1. hydroxylated anatase TiO2(001) surface (4.7 terminal OH/nm²), N atom (in C8H20N2Ti; bonded to 2 C and Ti; one of 2 alike) of the adsorbed product of the step O-H* + O-Ti(NEt2)3* → (O)2Ti(NEt2)2* + HNEt2 (earlier: Ti(NEt2)4 binds at O-H and loses NEt2 as HNEt2), adsorbate coverage of 0.78 per nm²: PBEsol ΔSCF on r2SCAN+rVV10 geometries (remark: its lab check passed, but had no case like this; the real surface's full reconstruction is left out; the product may have lower forms) E_B(N 1s) (adsorbate-free surface E_vac = 0, calibrated to one experimental line) 403.14 eV
2. amorphous 2:1:2 indium-gallium-zinc oxide, O atom (bonded to 1 In and 2 Ga; 2.69 Å from the defect) at interstitial H (charge -1; as H on metal; nearest metals Ga at 1.7 Å, In at 1.8 Å, Zn at 3.0 Å, In at 3.0 Å and Zn at 3.1 Å): LAK on r2SCAN geometries (remark: such values missed their lab check; a learned potential made the glass; usually not the lowest form at this charge; includes a lasting rearrangement of the glass) C_Q (e²qQ/h) of ¹⁷O 4.86 MHz
3. one H2O molecule on a suspended h-BN monolayer with an H-passivated 13-atom hole (three rings sharing one B), one H on each of its 9 rim atoms, bound by physisorption: HSE06-D3(BJ) on r2SCAN+rVV10 geometries calculated occupied–unoccupied gap at the Brillouin-zone centre (92-atom periodic sheet) 5.29 eV
4. encounter complex for gas-phase conversion of HfI4 and SiH(CH3)3 into HfHI3 and SiI(CH3)3 by ligand exchange, spin-zero state: ωB97X-D3(BJ) distance between the Si and I atoms that become bonded in the reaction 3.99 Å, Mayer bond index of the Si-I bond that the reaction creates 0.00
5. PtAl2 in Fm-3m, #225, Ir-on-Pt substitution (Ir_Pt), chemical-potential range limited by precipitation of the pure elements or by vacancies forming spontaneously, without other compounds as competing phases: optB86b-vdW on r2SCAN geometries (remark: not checked against measurements) Ir impurity formation energy in the Pt-rich limit, referenced to bulk Ir 0.56 eV, Ir impurity formation energy in the Al-rich limit, referenced to bulk Ir -2.10 eV
6. the reaction N2O* → NO* + N* on Mo(110) precovered with 10.7 O per nm², 1.12 nm² cell: r2SCAN+rVV10//rev-vdW-DF2 (remark: not checked against measurements; the layer rearranges into a higher form than its reference, and a lower one may exist; an adsorbed state may be short-lived; it may split as it lands; the layer has a lower arrangement that the search missed) ΔE of reaction with adsorbates at infinite separation -2.48 eV
7. MgO in Fm-3m, Rh on Mg's site, net spin 0 μB at charge +1 and 1 μB at charge 0: DD-r2SCAN (remark: such values missed their lab check) classical (Franck-Condon) emission energy for radiative electron capture at charge +1 2.25 eV, vertical photoionization energy for electron emission from charge state 0 5.72 eV, vertical emission energy for recombination of a valence band hole with the defect in charge state 0 2.90 eV, vertical optical ionization energy, hole to the valence band, initial charge state +1 6.37 eV
8. α-quartz SiO2(0001) with 9.7 geminal silanols per nm², etch step (*O)SiCl3 + HCl(g) → *OH + SiCl4(g) (HCl breaking the last Si-O back bond; once the site has reacted with 1 HCl), 1.44 nm² cell: rev-vdW-DF2//r2SCAN+rVV10 (remark: not checked against measurements) initial-state adsorption energy E_ad (negative for binding) -0.33 eV, energy of reaction for infinitely separated reactants and products -0.08 eV, energy of reaction from infinitely separated reactants to surface-bound products prior to desorption -0.56 eV, desorption energy of the gas-phase product 0.49 eV
9. bixbyite In2O3, pair made of a Mg-on-In substitution and a N-on-O substitution (Mg_In–N_O), charge +1, spin 1/2, on the In site with 6 O at a mean 2.19 Å, about C1 symmetry, nucleus: In with 5 O at 2.12 to 2.24 Å and 1 N at 2.29 Å, 2.29 Å from the atom with the most spin: PBEsol on HSE06 geometries (remark: the isotropic part lacks core polarization) isotropic hyperfine coupling constant a_iso for ¹¹⁵In -103 MHz, axial component of the ¹¹⁵In hyperfine tensor, (A∥ − a_iso)/2 2.87 MHz
10. zinc-blende GaAs in F-43m, S on As's site, in its lowest form at each charge: DD-r2SCAN one third of the trace of the isotropic elastic dipole tensor, Tr(P)/3, in the +1 charge state with the Fermi energy at the valence-band edge (positive if the defect expands the lattice) -0.9 eV
11. an N vacancy near the interface of Al2O3 on Al0.25Ga0.75N(0001), 6.1 Å into the Al0.25Ga0.75N from interface 2, the N face, (000-1), of Al0.25Ga0.75N against Al2O3, at a site bonded to 1 Al + 3 Ga: r²SCAN (remark: one site in one model; the same calculation in HSE06 missed its lab check) +3/+1 trap level above the Al0.25Ga0.75N valence band edge 0.11 eV, +1/0 trap level above the Al0.25Ga0.75N valence band edge 2.61 eV
12. a bilayer of WSSe (Se-W-S from the bottom) on WSSe (S-W-Se from the bottom) sliding from AbA BcB to AbA CaC stacking, under a vertical pressure of 1 GPa, sites lettered from the bottom, anions in capitals: LDA (remark: not checked against measurements) lattice constant (fixed at the monolayer value) 3.191 Å, electrostatic potential step change (top − bottom, in vacuum) 126.1 mV, switchable 2D sheet polarization (half the size of the change in dipole per area normal to the plane) 0.558 pC/m, barrier height along the sliding path 23.28 meV per unit cell, sliding barrier per area ΔE/A 2.640 meV/Å², critical shear stress for interlayer sliding 728 MPa
13. Si(CH3)(OH)2-OH + H2O reaction (aqueous, H3PO4-assisted, Si-O cleavage, low-k OSG cluster model), 3 additional explicit water molecules, 1 M etchant, associative mechanism: ωB97M-V/SMD//B3LYP-D4 (remark: this method missed its lab check; the change with temperature is unreliable) Gibbs energy of activation at 80 °C taken as the largest increase from the reactants or any preceding minimum 95.1 kJ/mol, lg(k/s⁻¹) per bond from Eyring theory at 80 °C and c(etchant) = 1 mol/L -1.2, Gibbs energy of activation at 160 °C taken as the largest increase from the reactants or any preceding minimum 112.7 kJ/mol, lg(k/s⁻¹) per bond from Eyring theory at 160 °C and c(etchant) = 1 mol/L -0.6
14. oxidation of the Si–Si bond in the silicon cluster model SiF3-SiH2F by HO2⁻ in aqueous solution, explicit solvation by 3 extra waters, 1 molar etchant, oxidation in more than one elementary step: DLPNO-CCSD(T)/CBS//B3LYP-D4 plus ωB97M-V/SMD solvation (remark: this method missed its lab check; the change with temperature is unreliable) lg(k/s⁻¹) per bond from Eyring theory at 80 °C and c(etchant) = 1 mol/L 4.9
15. Br-terminated Si(100)-(2×1) (one Br per dimer atom), one impact of a neutral 25 eV Xe atom, normal incidence, impact parameter 0.93 Å to Br (2.1 Å above the top) and 0.70 Å to Si (at the top), slab at 0 K: PBEsol on r2SCAN geometries (remark: not checked against measurements; one trajectory, not a mean) post-impact energy of the relaxed slab and all species leaving it, kinetic energy excluded, with respect to the original slab and the isolated projectile 3.05 eV
16. CHCHCHCHC adsorbed on Al/Cu-terminated η2-CuAl (001) (b < c < a axis convention): rev-vdW-DF2 Bader net charge Q_ads -2.35 e, ΔΦ (after minus before adsorption) at one adsorbate per 1.23 nm² 0.10 eV, highest unscaled harmonic adsorbate frequency ω_max 3059 cm-1
17. MoP in P-6m2, #187, Mg-on-Mo substitution (Mg_Mo): r²SCAN (remark: not checked against measurements) solution energy of Mg relative to bulk Mg and bulk Mo 1.54 eV
18. amorphous Ga-Zn oxide (Ga:Zn = 1:1), O atom (bonded to 2 Ga and 2 Zn; 3.11 Å from the defect) at interstitial H (charge -1; as a hydroxyl; nearest metals Zn at 2.2 Å, Zn at 2.4 Å, Ga at 2.5 Å, Ga at 3.0 Å and Ga at 3.0 Å): LAK on r2SCAN geometries (remark: such values missed their lab check; a learned potential made the glass; metals trap two of the electrons; includes a lasting rearrangement of the glass; the sign means little, as η is near 1) C_Q (e²qQ/h) of ¹⁷O -2.77 MHz
19. NiSi2 in Fm-3m, Cu migration by the vacancy mechanism, on Si's site, paired with a vacancy of Si: r²SCAN (remark: this method missed its lab check) activation energy for diffusion with a frozen-in vacancy concentration 1.79 eV
20. ordered Hf0.5Zr0.5O2 in Pc, #7, pair made of an Al-on-Zr substitution and a La-on-Hf substitution (Al_Zr–La_Hf), polar orthorhombic phase, Hf and Zr in alternate (001) planes, charge -1, spin 1/2, about C1 symmetry, nucleus: Al with 5 O at 1.84 to 1.99 Å, part of the defect, 1.88 Å from the atom with the most spin: HSE06 (remark: this charge is never the stable one; the isotropic part lacks core polarization) smallest-magnitude principal component of A(²⁷Al) -8.35 MHz, intermediate-magnitude principal value of the ²⁷Al hyperfine tensor -11.0 MHz, aluminum-27 A-tensor principal value with the largest magnitude -11.5 MHz
21. aqueous cleavage of the In-O bond of In(OH)2(H2O)-OZn(OH)(H2O)2 (a cluster model of an oxide of In, Ga, Zn or Sn, such as IGZO or ITO) by oxalic acid, 3 extra explicit H2O, [etchant] = 1 M, incoming ligand coordinates to the metal first: LC-ωPBE-D3(BJ)/SMD//B3LYP-D4 (remark: this method missed its lab check; a structure keeps a stray imaginary mode; includes the metal's uptake of water; the metal may hold too few waters; forms with a further bridge, which can be much lower, were left out) Gibbs free energy of the product complex relative to the separated reactants at 25 °C -91.0 kJ/mol
22. (B, Y) co-doped layered hexagonal AlN with 4.17% B and 4.17% Y on the cation sites, layers held flat, stress-free, Al44B2Y2N48 SQS supercell, one configuration: r2SCAN+rVV10 mean Bader net atomic charge on aluminum 2.52 e, mean Bader net atomic charge on boron 2.21 e, mean Bader net atomic charge on yttrium 1.95 e, mean Bader net atomic charge on nitrogen -2.48 e
23. o-HfO2 in Pca21, #29, Si-on-Hf substitution (Si_Hf), spin magnetic moments of 0 and 1 μB in charge states 0 and -1, respectively, metastable in charge state 0: DD-r2SCAN (remark: from an extrapolated curve; such values missed their lab check) ΔE_rel at q = -1, initial geometry q = 0 2.07 eV, HR factor, q = -1, starting at the q = 0 geometry 71
24. B(OH)F-OSi(OH)3 + H2PO4⁻ reaction in water (B–O cleavage, borosilicate glass cluster model), 3 additional explicit water molecules, 1 M etchant, associative mechanism: PBE0-D3(BJ)/SMD//B3LYP-D4 (remark: this method missed its lab check; no saddle was found, so a constrained structure stands in for it) activation free energy from the separated reactants to the first transition state (B–O bond formation) at 25 °C 7.5 kJ/mol
25. amorphous 1:4:1 indium-gallium-zinc oxide, O atom (neighbours Ga at 1.86 Å (which has 5 O), Ga at 1.86 Å (3 O); 3.15 Å from the defect) at an O vacancy (charge 0; the missing O was bonded to 3 Ga; nearest metals Ga at 1.5 Å, Ga at 1.7 Å, Ga at 2.5 Å, Ga at 3.3 Å and Ga at 3.5 Å), 1 eV smearing, energy calibration from the experimental ZnO peak position: LAK with a full core hole on r2SCAN geometries (remark: such values missed their lab check; a learned potential made the glass) X-ray absorption peak energy E_p (O K edge, 5th of 5 peaks) 544.9 eV
26. Si2CN4 in Aea2, #41, Ca-on-Si substitution (Ca_Si): r²SCAN (remark: this charge state isn't settled) net atomic charge of Ca from Bader analysis, defect charge state +4 1.66 e, net atomic charge of Ca from Bader analysis, defect charge state +1 1.60 e, net atomic charge of Ca from Bader analysis, defect charge state -2 1.55 e
27. Si36O75H6 model of amorphous SiO2 with a 1:6 OH-to-Si ratio, reaction Si-O + CH3OH → Si-OCH3 + H-O of one molecule with one Si-O bond, one representative site, d(Si–O) = 1.64 Å, ∠Si–O–Si = 132°, attacked Si bound to 4 O, leaving O to 2 Si: transition-state theory on r2SCAN+rVV10 (remark: not checked against measurements; the glass is a bond-switching model; leaves out any barrier to the bond's final parting; includes a lasting rearrangement of the glass; no tunnelling or back reaction) log10 of the reaction rate per bond in s⁻¹ at 400 °C, in equilibrium with the gas at 1 bar -8.1, log10 of the reaction rate per bond in s⁻¹ at 900 °C, in equilibrium with the gas at 1 bar -3.1
28. reaction NiCp(NO)* → Ni(NO)* + (Cp)* on Ni/Si-terminated NiSi(111) precovered with 4.3 I per nm², surface cell area 1.16 nm²: RPBE//rev-vdW-DF2 (remark: the saddle has no imaginary mode on a rigid slab; the layer rearranges into a higher form than its reference, and a lower one may exist; DFT didn't follow the whole path; the saddle is mainly another motion than the bond's breaking; further bonds break past the saddle) apparent activation energy relative to the gas-phase reactant 1.98 eV, difference in gas-referenced transition-state energy between the covered and clean surfaces (covered − clean) 1.78 eV
29. bare AlN(10-10) surface, Cl atom (bonded to Al of the surface) of reacted SiHCl3 (split into Cl2HSi (on Al and N) and Cl (on Al)), adsorbate coverage of 1.08 per nm²: HSE06 ΔSCF on r2SCAN+rVV10 geometries (remark: its lab check passed, but had no case like this; other products may be lower) E_B(Cl 2p3/2) (adsorbate-free surface E_vac = 0, calibrated to one experimental line) 203.80 eV
30. interstitial hydrogen in amorphous indium aluminum zinc oxide (In:Al:Zn = 3:1:2), 154-atom supercell, sample 5: HSE06 (relaxed in HSE06) (remark: a learned potential made the glass; the activation energy is too high, to judge by measurements on In-Ga-Zn oxides) effective long-range hopping barrier with the deepest site as energy zero, charge +1 1.30 eV
31. gaseous Hf(NMe2)3(SMe), name: tris(dimethylamido)(methanethiolato)hafnium: G0W0@ωB97X-D3(BJ)//ωB97X-D3(BJ) (remark: not checked against measurements) binding energy of occupied level 7, counted from the highest, with levels of like energy grouped 13.0 eV, binding energy of occupied level 8, counted from the highest, with levels of like energy grouped 13.8 eV, binding energy of occupied level 9, counted from the highest, with levels of like energy grouped 14.4 eV, binding energy of occupied level 10, counted from the highest, with levels of like energy grouped 15.0 eV, binding energy of occupied level 11, counted from the highest, with levels of like energy grouped 15.5 eV, binding energy of occupied level 12, counted from the highest, with levels of like energy grouped 16.0 eV
32. an O vacancy near the interface of SiO2 on Si(110), 2.6 Å into the amorphous SiO2 from interface 1, total charge 0, reaction: Si-Si + a free H atom → Si• + H-Si, or a bridge of H: HSE06 + transition-state theory with a kT/h prefactor (remark: one path at one site in one model; not checked against measurements) order of magnitude, log10(k/s⁻¹), of the forward rate with zero-point vibrational energy correction at 125 °C -6.7, order of magnitude, log10(k/s⁻¹), of the forward rate with zero-point vibrational energy correction at 400 °C 1.6, common logarithm of the zero-point-corrected back-reaction rate in s⁻¹ at 125 °C -18.9, common logarithm of the zero-point-corrected back-reaction rate in s⁻¹ at 400 °C -5.7